MACE-MPA-0 (machine-learned potential) run on Ge2N2O [Cmc21, #36] finished: lowest ω_opt(Γ) (< 0 if imaginary) = 125.2 cm-1
MACE-MPA-0 (machine-learned potential) run on ordered LaAl0.5Ga0.5S3 [P4/mmm, #123] (remark: without LO-TO splitting) finished: top zone-centre optical mode = 389 cm-1
GGA-PBEsol run on TbCuIn [P-62m], -2.25% biaxial strain in the (0001) plane, other dimensions held finished: avg. NN distance r_NN = 2.770 Å, min. In–1NN distance = 2.673 Å, longest center-to-vertex distance in the In coordination polyhedron = 3.256 Å
GGA-PBEsol run on TiVC2 [R-3m] finished: volume per atom = 9.3 Å^3/atom